Computed values

Q: What does r2SCAN meta-GGA give for Ru-99 Mossbauer data on monoclinic La4RuAg2 (C2/m)?
A: The Ru isomer shift relative to Ru metal is 0.28 mm/s, the Mössbauer quadrupole coupling of ruthenium is 0.86 mm/s, the Vzz at the Ru nucleus is 11.1 ×10²¹ V/m² and the EFG asymmetry parameter η at the Ru site is 0.60.

Q: What does r2SCAN meta-GGA give for Ru-99 Mossbauer data on tetragonal La2RuIr3Si4 (P-4m2)?
A: The Ru isomer shift relative to Ru metal is -0.33 mm/s, the Mössbauer quadrupole coupling of ruthenium is 0.08 mm/s, the Vzz at the Ru nucleus is 1.10 ×10²¹ V/m² and the EFG asymmetry parameter η at the Ru site is 0.00.

Task: estimate the r2SCAN meta-GGA result for Ru-99 Mossbauer data on tetragonal YRuRhSi2 (I-4m2).
Answer: Ru isomer shift relative to Ru metal -0.30 mm/s, Mössbauer quadrupole coupling of ruthenium 0.07 mm/s, Vzz at the Ru nucleus 0.94 ×10²¹ V/m² and EFG asymmetry parameter η at the Ru site 0.00

Q: What does r2SCAN meta-GGA give for the 99Ru Mössbauer spectrum of ScRu2Ge2 (I4/mmm)?
A: The Ru isomer shift relative to Ru metal is -0.44 mm/s, the Mössbauer quadrupole coupling of ruthenium is 0.43 mm/s, the Vzz at the Ru nucleus is 5.50 ×10²¹ V/m² and the EFG asymmetry parameter η at the Ru site is 0.00.